Simulation summary

compound & case & theory & result \\
\hline
free pair of neutral ruthenium and gold atoms & for the lowest state found, signed by the polarity of the gold end & scalar-relativistic r2SCAN & μ(R = 0.9 Å) -0.85 D; μ(R = 1 Å) -0.74 D; μ(R = 1.1 Å) -0.84 D; μ(R = 1.2 Å) -1.42 D; μ(R = 1.3 Å) -1.85 D; μ(R = 1.4 Å) -0.57 D \\
free pair of neutral potassium and cobalt atoms & for the lowest state found, signed by the polarity of the cobalt end & scalar-relativistic r2SCAN & μ(R = 1.1 Å) 1.67 D; μ(R = 1.2 Å) 1.12 D; μ(R = 1.3 Å) 0.43 D; μ(R = 1.4 Å) -0.33 D; μ(R = 1.5 Å) -1.11 D; μ(R = 1.6 Å) -4.94 D \\
gaseous WI5 & - & PBE0-D3(BJ) & dipole moment of the molecule, μ 1.86 D; orbital energy of the HOMO -6.66 eV; calculated HOMO–LUMO gap 2.15 eV; zero-point vibrational energy (ZPVE) 8.6 kJ mol⁻¹; S⦵(298 K) 494 J/(mol K); ω of the strongest IR band (harmonic) 200 1/cm \\
gaseous RuCp(dmpd) & name: (cyclopentadienyl)(2,4-dimethylpentadienyl)ruthenium & ωB97M-V without VV10//ωB97X-D3(BJ) & permanent dipole moment (PDM) 1.28 D \\
free pair of neutral zirconium and molybdenum atoms & for the lowest state found, signed by the polarity of the molybdenum end & scalar-relativistic r2SCAN & μ(R = 1.3 Å) -0.18 D; μ(R = 1.4 Å) -0.47 D; μ(R = 1.5 Å) -0.78 D; μ(R = 1.6 Å) -1.07 D; μ(R = 1.8 Å) -1.08 D; μ(R = 2 Å) -0.67 D \\
free pair of neutral niobium and ruthenium atoms & for the lowest state found, signed by the polarity of the ruthenium end & scalar-relativistic r2SCAN & μ(R = 0.7 Å) -3.08 D; μ(R = 0.8 Å) -2.00 D; μ(R = 0.9 Å) -2.13 D; μ(R = 1 Å) -2.24 D; μ(R = 1.1 Å) -2.07 D; μ(R = 1.2 Å) -1.67 D \\
gaseous SnCl2Br2 & name: dibromodichlorotin & ωB97M-V without VV10//ωB97X-D3(BJ) & permanent dipole moment (PDM) 0.57 D \\
gaseous Ru(MeCp)2 & - & PBE0-D3(BJ) & dipole moment of the molecule, μ 0.55 D; orbital energy of the HOMO -5.87 eV; calculated HOMO–LUMO gap 5.69 eV; zero-point vibrational energy (ZPVE) 591.0 kJ mol⁻¹; S⦵(298 K) 443 J/(mol K); ω of the strongest IR band (harmonic) 3042 1/cm \\